Simulation summary

AlAs (F-43m), in compression along [100], other stresses relaxed by DFT-r2SCAN -> Al-As bond length (most elongated or least shortened bond) under a compressive strain of 10% 2.441 Å, Al-As bond length (most elongated or least shortened bond) under a compressive strain of 12% 2.440 Å, Al-As bond length (most elongated or least shortened bond) under a compressive strain of 14% 2.440 Å, Al-As bond length (most elongated or least shortened bond) under a compressive strain of 16% 2.440 Å, Al-As bond length (most elongated or least shortened bond) under a compressive strain of 18% 2.441 Å, Al-As bond length (most elongated or least shortened bond) under a compressive strain of 20% 2.442 Å